Calculated properties

Crystal & System & Functional & Remark & Result \\
\hline
defect complex of C_O and F near the interface of amorphous Al$_{2}$O$_{3}$ on amorphous InGaZnO$_{4}$ & 6.3 Å into the amorphous InGaZnO4 from interface 2 & HSE06 & one site in one model; includes a wider rearrangement of the stack; an unsure charge correction; not checked against measurements & binding energy of F relative to a free F atom (positive if bound), charge state +4 before and after binding 5.26 eV; binding energy E$_{b}$ referenced to an isolated F atom, positive for a bound state, for the Fermi level at the valence band maximum of amorphous InGaZnO$_{4}$ 5.26 eV; binding energy E$_{b}$ referenced to an isolated F atom, positive for a bound state, for the Fermi level at the middle of the amorphous InGaZnO$_{4}$ band gap 5.26 eV; E$_{bind}$ of F (isolated-atom reference, positive = stable against loss of the atom), E$_{F}$ at the amorphous InGaZnO$_{4}$ CBM 6.44 eV \\
V_O–F complex near the a-SiO$_{2}$/a-InGaZnO$_{4}$ interface, model 2 & 1.7 Å into the amorphous SiO2 from interface 1 & HSE06 & one site in one model; a nearby site is lower; a lower state of another sort isn't counted; includes a wider rearrangement of the stack; not checked against measurements & binding energy of F relative to a free F atom (positive if bound), charge state +1 before and after binding 6.55 eV \\
C dangling bond with three Si neighbors and an added F atom near the polar 4H-SiC/SiO$_{2}$ interface in model 3 & 0.9 Å into the 4H-SiC from interface 2, the C face, (000-1), of 4H-SiC against SiO2 & HISS & one site in one model; the site was built around H, so may be tight; a lower structure may be missing; not checked against measurements & binding energy of F relative to a free F atom (positive if bound), charge state 0 before and after binding 4.00 eV; energy gained on binding a free F atom with the Fermi level at the top of the 4H-SiC valence band 4.00 eV; energy gain on capture of a neutral F atom from vacuum (Fermi level at the centre of the 4H-SiC gap, positive if exothermic) 4.00 eV; binding energy relative to an isolated F atom with the Fermi level at the conduction band minimum of 4H-SiC (positive = bound) 2.57 eV \\